DFT results

Compound & Symmetry & System & Method & Remark & Result \\
\hline
TiAl3-type Pd$_{3}$In & - & Mg replacing In (MgIn), 1 out of 8 & DFT-HSE06 & - & density of states N(E) averaged over approximately E$_{F}$ ± 0.4 eV 0.303 states/eV per atom \\
Sc$_{3}$CP & #63 & - & PET-OMAD-S (machine-learned potential) & - & E$_{f}$ -0.98 eV atom⁻¹ \\
Ni$_{3}$CuAl$_{4}$ & #229 & Cd replacing Al (CdAl), 1 out of 16 & DFT-r2SCAN & - & a 5.797 Å; doped-site bond distance d$_{avg}$, averaged over the 8 nearest neighbours 2.603 Å; per-atom volume change ΔV/V$_{0}$ 1.597 % \\
Ti$_{2}$SiMoC$_{4}$ & #156 & N replacing C (NC) (next to 1 Si and 3 Ti), 1 out of 16 & LAK & doubtful: it includes the strain energy of another functional's geometry & substitution energy -2.55 eV \\
BaPtSn3 & I4mm & Sb substituting for Sn (8-fold site), 1 in 15 & DFT-HSE06 & - & substitution energy -0.04 eV \\
(001) Ti$_{4}$In$_{2}$C surface & #141 & slab thickness = 6.4 Å & MS-B86bl & - & density of states N(E) averaged over approximately E$_{F}$ ± 0.2 eV 0.914 states/eV per atom \\
NiAuSn$_{3}$ & #14 & - & DFT-PBEsol & - & θ$_{D}$^el 189.5 K \\
Ga3SeS2 & Cm & sheet, 1 layer & r2SCAN+D3(BJ) & - & computed E$_{g}$ 2.73 eV \\
ordered Ta$_{0.6}$Nb$_{0.4}$ & #139 & neutral Nb vacancy (VNb), 25 atoms per supercell & DFT-r2SCAN & - & avg. 1NN radial relaxation around the defect (+ outward, − inward) -0.080 Å; displacement d$_{max}$ of the most displaced host atom 0.099 Å \\
Zr$_{3}$TiSeTe$_{7}$ & #156 & neutral Te vacancy (VTe) (site 4 of 7), 36 atoms per supercell & HSE12 & - & density of states N(E) averaged over approximately E$_{F}$ ± 0.4 eV 0.324 states/eV per atom \\
NiAuAgIn2 & P3m1 & - & DFT-PBEsol & - & E$_{f}$ -0.07 eV atom⁻¹ \\
Ba$_{2}$ZnBi$_{2}$ & #72 & - & r2SCAN+D3(BJ) & - & E$_{f}$ -0.93 eV atom⁻¹ \\
CoPt5 & P4/mmm & (101) surface, 10.6 Å film & DFT-r2SCAN & - & density of states N(E) averaged over approximately E$_{F}$ ± 0.2 eV 1.115 states/eV per atom; degree of spin polarisation around E$_{F}$ -18.31 %; highest spin magnetic moment among all atomic sites 2.263 Bohr magnetons \\
TiBr2I & Amm2 & neutral I interstitial, 32-atom cell, from the pure elements & r2SCAN+D3(BJ) & - & ΔE$_{f}$ 1.31 eV \\
Ti$_{10}$Sn$_{7}$ & #162 & Zr replacing Ti (ZrTi) (14-fold site), 1 out of 20 & PET-OMAD-S (machine-learned potential) & - & substitution energy -0.19 eV \\
(110) Ti$_{2}$RuNi$_{2}$Al$_{5}$ surface & #123 & slab thickness = 6.2 Å & DFT-r2SCAN & - & electron work function 4.41 eV \\
HfPt$_{3}$Pd$_{4}$ & #71 & - & BEEF-vdW & doubtful: it includes the strain energy of another functional's geometry & E$_{f}$ -0.53 eV atom⁻¹ \\
LaPd6Bi & P4/mmm & Au substituting for Pd (next to 4 La and 8 Pd), 1 in 24 & DFT-r2SCAN & - & a 4.200 Å; c lattice constant 8.159 Å; doped-site bond distance d$_{avg}$, averaged over the 12 nearest neighbours 2.984 Å; per-atom volume change ΔV/V$_{0}$ 0.581 % \\
ReSTe & I-4m2 & - & DFT (LDA) & - & computed energy separation between the highest filled and lowest empty states 0.000 eV \\
(11$\bar{2}$0) VFeSb surface & #194 & slab thickness = 6.5 Å & DFT-r2SCAN & doubtful & surface energy σ 0.81 J/m2 \\
MoW$_{2}$ZrS$_{6}$Te$_{2}$ & #44 & - & rVV10 & - & E$_{f}$ -0.78 eV atom⁻¹ \\
Mo$_{2}$V$_{2}$S$_{3}$Te$_{5}$ & #156 & - & PBEsol+DMFT & - & maximum long-time d-shell magnetic moment in the paramagnetic phase 0.822 Bohr magnetons; maximum instantaneous local moment of a d shell 2.042 Bohr magnetons \\
ordered InP$_{0.75}$As$_{0.25}$ & #24 & Pb replacing In (PbIn) (next to 4 P), 12.5% Pb doping & DFT-r2SCAN & - & a 6.014 Å; b lattice parameter 6.015 Å; c lattice constant 24.06 Å; doped-site bond distance d$_{avg}$, averaged over the 4 nearest neighbours 2.731 Å; per-atom volume change ΔV/V$_{0}$ 2.976 % \\
Au$_{7}$Ag$_{6}$ & #166 & - & DFT-r2SCAN & - & computed E$_{g}$ 0.00 eV \\